We ran r2SCAN on Li₄Ge₂S₅O (Cm) and found that its mean O–neighbor distance (4 nearest neighbors) is 2.061 Å and its mean S–neighbor distance (4 nearest neighbors) is 2.340 Å.